Simulation summary

formula, case, theory, remark, electric quadrupole coupling constant C_Q of the O-17 nucleus [MHz]
amorphous InGaZnO4 of low density (5.53 g/cm³), "O atom (bonded to 1 In and 2 Ga; 3.46 Å from the defect) at an O vacancy holding one H (charge +1; as H on metal; the missing O was bonded to 2 In and 1 Zn; nearest metals In at 2.1 Å, In at 2.1 Å, Zn at 2.7 Å, Zn at 3.6 Å and Zn at 3.6 Å)", LAK on r2SCAN geometries, such values missed their lab check; a learned potential made the glass, 5.12